DFT results

Task: estimate the r2SCAN result for Pt2In3 [P-3m1].
Answer: bulk modulus B_0 128 GPa

Task: estimate the r2SCAN result for Gd8Al7SiO24 [P-1].
Answer: bulk modulus B_0 202 GPa

Task: estimate the r2SCAN+rVV10 result for GdSb (gadolinium monoantimonide) [Fm-3m].
Answer: bulk modulus B_0 63 GPa

Task: estimate the r2SCAN result for La2(CN2)3 [C2/c].
Answer: bulk modulus B_0 90 GPa

Q: What does r2SCAN give for Ta3Al [Cmcm]?
A: The bulk modulus B_0 is 189 GPa.

Q: What does r2SCAN+rVV10 give for VIn3Al8Sb12 [P1]?
A: The bulk modulus B_0 is 54 GPa.

Task: estimate the r2SCAN+rVV10 result for Ca5In2Sb6 [Pbam].
Answer: bulk modulus B_0 41 GPa
Experiment gives Ca5In2Sb6 (Pbam) a bulk modulus of 38.2 GPa (speed of sound).

Task: estimate the r2SCAN result for Cu3Mn(BrO3)6 [P-1].
Answer: bulk modulus B_0 23 GPa

Q: What does r2SCAN give for LuAsSe [Pnma]?
A: The bulk modulus B_0 is 83 GPa.

Task: estimate the r2SCAN+rVV10 result for La6GeSb2 [Amm2].
Answer: bulk modulus B_0 50 GPa

Q: What does r2SCAN give for Yb2Zn17 [R-3m]?
A: The bulk modulus B_0 is 86 GPa.

Q: What does r2SCAN+U+rVV10 give for V2O3(OH)2 [C2/m]?
A: The bulk modulus B_0 is 87 GPa.

Q: What does PBEsol give for Nb4GaC2 [P63/mmc]?
A: The bulk modulus B_0 is 212 GPa.

Task: estimate the r2SCAN result for Pr2Mo3O12 [C2/c].
Answer: bulk modulus B_0 64 GPa

Task: estimate the r2SCAN+D4 result for Bi10Te3 [R-3m].
Answer: bulk modulus B_0 31 GPa

Task: estimate the r2SCAN result for C15 HfCr2 (treated as non-magnetic).
Answer: bulk modulus B_0 202 GPa